DFT results

Al2Ga4Te3S3 [No. 8]
functional: rev-vdW-DF2
volume: 25.7 Å³ per atom

CsIBr2 [R-3m], (11-20) surface, 12.8 Å film
functional: WC
remark: doubtful: it includes the strain energy of another functional's geometry
surface energy: 0.06 J/m²

RbAg2Cl3 [No. 71]
functional: MACE-MPA-0+D3(BJ) (machine-learned potential)
remark: without LO-TO splitting
highest zone-center phonon: 216 cm⁻¹

Sn6Te4S5 [No. 1]
functional: r2SCAN+rVV10
density of states within about 0.4 eV of the Fermi level: 0.373 states/eV per atom
energy of mixing from Sn2Te3 and Sn2S3 in the R-3m structure: 29.62 meV/atom